Computed values

crystal  space group  case  functional  remark  ionization potential (IP) [eV]
(010)-oriented orthorhombic In2GaP2Sb surface  Imm2, no. 44  18.8 Å thick film  HSE06  -  4.9
(11-20)-oriented rhombohedral ordered Sn0.4Ge0.6Se0.2Te0.8 surface  R3m, no. 160  8.7 Å thick film  HSE06  -  5.1
Ba2MgAsSb  -  (100) film, about 10 Å thick (on the ordered crystal's own axes), with Ca for the outermost Ba  r2SCAN  -  3.9
At2Br  -  I substituting for Br (I_Br) in a sheet, 1 in every 12 substituted  r2SCAN  doubtful  6.2